Calculated properties

According to harmonic transition-state theory on r²SCAN+rVV10//rev-vdW-DF2, the reaction dmap* → CH3N(CH3)CH2C(CH3)O* + H* on Al-terminated NiAl(100) (dmap: 1-dimethylamino-2-propoxide) (remark: the same calculation in rev-vdW-DF2 missed its lab check on barriers; the barrier may be too low, as DFT didn't follow the whole path) has a log₁₀ of the forward rate constant k_f (s⁻¹) at 200 °C of 4.4, a log₁₀ of the forward rate constant k_f (s⁻¹) at 300 °C of 6.0, a log₁₀ of the forward rate constant k_f (s⁻¹) at 400 °C of 7.1 and a base-10 logarithm of the per-site reverse rate constant in s⁻¹ at 300 °C and unit coverages of 2.0.

According to PBEsol, the band of the Ir-O stretch of O bonded to Ir and Mo (2 modes per cell) at the reacting site before the step MoO2Cl* → MoO2* + Cl* (earlier: MoO2Cl2 dissociates at its bond to Cl) on pristine Ir(111) (1.0 nm² cell) has a mean bond length ⟨r⟩ of the stretching bonds of 2.098 Å.

At the LAK on r²SCAN geometries level, an O atom (bonded to 1 Ga and 2 Zn; 3.09 Å from the defect) at an O vacancy holding one H (charge -1; as H on metal; the missing O was bonded to 3 In and 1 Ga; nearest metals In at 2.2 Å, In at 2.6 Å, Ga at 2.7 Å, In at 2.8 Å and In at 3.3 Å) in In-Ga-Zn oxide (amorphous, 5:1:6 metal atomic ratio) (remark: such values missed their lab check; a learned potential made the glass; it may ionize in a larger cell; metals trap two of the electrons, and in HSE06 such forms are almost never as stable as charge +1) shows a C_Q(¹⁷O) of 5.48 MHz.

According to vdW-DF2, NH₂ on unpassivated, bare Nb(110) (coverage 0.81 per nm², intact) (remark: the same calculation in r2SCAN+rVV10 missed its lab check) has an energy of adsorption, negative when adsorption is favorable of -3.43 eV.

At the r²SCAN+rVV10 level, a surface Hf atom (bonded to 6 O, and to Cl of the adsorbate; 1.1 Å below the adsorbate-free surface's top heavy atom; one of 2 alike) beside intact adsorbed SiCl4 on clean m-HfO₂(001) (coverage 0.95 per nm²) (remark: the surface is metastable, as it has a lower form; at best metastable, as a reacted form is lower) shows a min. Hf-O bond distance of 1.96 Å, a longest Hf-O bond distance of 2.50 Å and a r(Hf_surf–Cl_ads) of 3.13 Å.

At the r²SCAN+rVV10 level, acetylacetone (enol) adsorbed on bare amorphous Al2O3 (coverage 0.90 per nm², intact) (remark: one small patch, and a learned potential made the glass; at best metastable, as a reacted form is lower in r2SCAN+rVV10) shows a slab deformation energy of 1.40 eV, an adsorbate preparation energy of 4.32 eV, an adsorbate-slab interaction energy, excluding deformation energies of -7.91 eV and a non-local van der Waals contribution to the adsorption energy of -0.35 eV.

According to r²SCAN+rVV10, the reaction HCl(g) → HCl(surface, split or whole) on initially bare 4H-SiC(11-20), after adsorbing 0.9 HCl per nm² (1.07 nm² cell) (remark: this method missed its lab check on metals) has a mean ΔE_rxn from zero up to this coverage of -3.45 eV.

At the scalar-relativistic CCSD(T) level, the Re + Os system (two neutral atoms in free space) (lowest electronic state found, head-on collision, by centre-of-mass energy) (remark: not checked against measurements; lacks spin-orbit coupling, which matters here) shows a minimum approach distance at an energy of 10 eV of 1.585 Å, a minimum approach distance at an energy of 30 eV of 1.424 Å and a minimum approach distance at an energy of 100 eV of 1.207 Å.